Simulation summary

the reaction Rh(acac)3* → Rh(acac)2* + acac* on Rh(111) precovered with 2.5 CH3 per nm², 1.57 nm² cell, acac: acetylacetonate / optB88-vdW//rev-vdW-DF2 (remark: the same calculation in rev-vdW-DF2 missed its lab check on clean surfaces' barriers; the layer rearranges into a higher form than its reference, and a lower one may exist; the search may have missed a lower arrangement of the layer; any barrier to entering the layer is left out; DFT didn't follow the whole path; the saddle is mainly another motion than the bond's breaking) / ETS − E(gas-phase reactant): -1.65 eV
an O vacancy with added 2 H near the interface of amorphous HfO2 on amorphous SiO2, 0.3 Å into the amorphous HfO2 from interface 1 / r2SCAN (remark: one site in one model; the glass itself may hold the carrier; the same calculation in HSE06 missed its lab check) / Fermi level above the amorphous HfO2 VBM at which charge states 0 and -2 have equal formation energy: 3.69 eV
uncovered (110) face of molybdenum, surface Mo atom (bonded to 10 Mo, and to O of the adsorbate; level with the adsorbate-free surface's top heavy atom; one of 2 alike) beside reacted H2O (split into OH (on Mo) and H (on Mo)), coverage 0.89 per nm² / PBEsol ΔSCF on r2SCAN+rVV10 geometries (remark: other products may be lower) / Fermi-referenced Mo 3d5/2 XPS binding energy calibrated to a single measured peak: 227.80 eV / Mo 3d5/2 binding energy shift relative to the substrate peak: -0.09 eV
TiO2:Mg (anatase, 1 Mg_Ti and 1 Mg_int in 16 formula units), lowest arrangement found, stress-free, space group Pmm2, the ideal anatase cell's axes a ≤ b / r2SCAN+rVV10 (remark: not checked against measurements; includes local shifts around the defects) / avg. Ti polar shift ∥ a: 0.000 angstrom / average b-axis polar displacement of titanium atoms: 0.000 angstrom / mean polar displacement Δ_Ti along c: 0.004 angstrom